r2SCAN ΔSCF on r2SCAN+rVV10 geometries run on bare W(110), surface W atom (bonded to H and 10 W, and to C of the adsorbate; level with the adsorbate-free surface's top heavy atom; one of 2 alike) beside the adsorbed product of the step GaMe3 → GaMe2* + Me*, coverage 0.88 per nm² (remark: its lab check passed, but had no case like this; the product may have lower forms) finished: W 4f7/2 BE (vs. EF, one-point calibration to experiment) = 31.24 eV, W 4f7/2 chemical shift referenced to the substrate's own W 4f7/2 line = -0.15 eV, W 4f7/2 CLS in the initial-state approximation, relative to the substrate peak = 0.01 eV, W 4f7/2 XPS shift due to final-state effects, measured from the substrate's own peak = -0.16 eV